Computed values

Task: estimate the GGA-PBEsol result for orthorhombic Bi<sub>2</sub>As<sub>2</sub>Se<sub>3</sub>O<sub>4</sub> in Amm2, orthorhombic (remark: doubtful: the cell and its end members may not have kept one structure).
Answer: energy of mixing from Bi4Se3O4 and As4Se3O4 in the Amm2 structure 26.12 meV/atom